Simulation summary

Fe3SiTe2 (P63/mmc) by LDA -> net spin moment 1.05 μB per atom
Ni7Pd2 (P-62m) by PBEsol (remark: without LO-TO splitting) -> maximum zone-center phonon frequency (no LO-TO splitting) 289 cm-1
CSe2 (P42/mnm) by MACE-MPA-0+D3(BJ) (machine-learned potential) -> cell volume per atom 28.6 Å³/atom
TiFe2Ga (Fm-3m), -1.5% biaxial strain in the (001) plane by r2SCAN -> average electron speed at the Fermi level 2.022 10⁵ m/s, spin polarization around the Fermi energy -89.16 %, largest atomic spin magnetic moment 0.765 μ_B, elastic strain energy 21.28 meV/atom, average in-plane normal stress (+ tensile, − compressive) -4.857 GPa